## HfTi2B2C2 (R-3m)
DFT-r2SCAN results
bulk modulus K: 248 GPa

## LiZnGaO3 (lithium zinc gallium oxide) (C222)
G₀W₀@r2SCAN results
onset energy of fast electron-initiated impact ionization (G0W0): 11.9 eV
computed G₀W₀ QP energy gap taken as input to the ionization rates: 4.64 eV
G0W0 onset energy for rapid impact ionization by hot holes: 12.5 eV
one-shot GW lifetime of electrons 15 eV above the bottom of the conduction band: 3.52 fs

## B1 Cl3 Mo8 S16 (R32)
DFT-HSE06 results
computed direct gap Eg^dir: 2.15 eV

## Ca2 Cl1 O4 V1 (Pbcm), temperature: 300
Boltzmann equation in PET-OMat, on a structure that the potential relaxed and DFT didn't results
directionally averaged lattice contribution to the thermal conductivity at 300 K (MLFF + BTE): 1.36 W/m-K
lattice thermal conductivity along the most conductive direction at 300 K from the Boltzmann transport equation with a machine-learned potential: 1.71 W/m-K
phonon thermal conductivity κph in the direction where it is lowest, from the Boltzmann equation with an ML potential at 300 K: 0.99 W/m-K
lattice thermal conductivity anisotropy ratio κ_max/κ_min at 300 K (BTE, machine-learned potential): 1.73
mean phonon thermal conductivity κph at 300 K for isotopically pure material (Boltzmann transport, machine-learned force field): 1.37 W/m-K
mean relative phonon linewidth at 300 K (BTE, machine-learning potential): 5.38 %